Calculated properties

[r2SCAN] W3Mo2Ru (No. 38) (remark: doubtful: the cell and its end members may not have kept one structure): formation energy referenced to the Amm2 phases of WMo and WRu = 83.87 meV/atom